r2SCAN gives FeInO$_3$ [R3m] a maximum atomic magnetic moment μ$_{max}$ of 3.68 Bohr magnetons, a saturation magnetisation μ_0M_s of 0.00 T and an energy advantage of parallel spin alignment over the best alternative arrangement of -283 meV per magnetic atom.